Calculated properties

According to r²SCAN, Ag diffusion along the Σ5 (310)[001] symmetric tilt grain boundary in bcc Mo (remark: this method missed its lab check) has a Q along [001] (formation + migration) of 2.53 eV, a Q along [1-30] (formation + migration) of 2.76 eV, a minimum activation energy over directions, referenced to bulk diffusion of -1.42 eV and an effective boundary activation energy with segregation, Q$_{gb}$ + E$_{seg}$, minus the bulk activation energy (lowest-Q direction) of -2.15 eV. According to PBEsol, Zn diffusion in bulk Ru (remark: the same calculation in r2SCAN missed its lab check) has a total activation energy for diffusion of 4.98 eV. According to RPBE, Ti diffusion in Cu (bulk) (remark: the same calculation in r2SCAN missed its lab check) has a total activation energy for diffusion of 1.62 eV. At the RPBE level, GB diffusion of Ca in the Σ5 (210)[001] symmetric tilt GB of fcc Rh (remark: the same calculation in r2SCAN missed its lab check) shows a Q along [001] (formation + migration) of 2.64 eV and a Q along [1-20] (formation + migration) of 3.01 eV.